Calculated properties

Compound	Symmetry	System	Method	Remark	M_tot per cell [Bohr magnetons]	Largest local spin magnetic moment μ_spin [Bohr magnetons]
BaCrP2O7	P-1	neutral point defect v_{O} (site 3 of 7), periodic cell with 44 atoms	r2SCAN	-	16	3.308
double perovskite MgLa2TiO6	-	point defect Br_{O} (site 3 of 3), on 1 of 24 sublattice sites	PBEsol	-	1	0.191
TiVO3	R3c	point defect Mg_{V}, on 1 of 8 sublattice sites	TASK	-	3	2.341
AlSCl	P21/m	point defect Hg_{Al}, on 1 of 8 sublattice sites	rVV10	-	1	0.409
YAlO3	Pnma	point defect Sn_{Al}, on 1 of 8 sublattice sites	LDA	-	0.943	0.329
Na3BS3	C2/c	point defect As_{S} (site 2 of 2), on 1 of 12 sublattice sites	LDA	-	1	0.321
hexagonal LiO	P63/mmc	Zr substituting for Li (site 2 of 2), 1 in 16	r2SCAN	-	3	0.408
Li2CdSiO4	Pmn21	In substituting for Si, 1 in 4	PBEsol+D3(BJ)	-	0.998	0.158
r-BN	-	neutral point defect H_{i}, periodic cell with 50 atoms	rVV10	-	0.983	0.046
Sr2CoZnO2Se2	Cm	point defect S_{O} (next to 1 Zn), on 1 of 8 sublattice sites	PBEsol	-	0.000	1.957
Y3Sc4N7	Immm	C substituting for N (site 3 of 4), 1 in 14	PBEsol	doubtful: the moment doesn't fit the electron count, so bands are partly filled on this k-mesh	0.662	0.288
FrCuO	Cmcm	point defect F_{O}, 12.5% F-doped	PBEsol	doubtful	0.245	0.024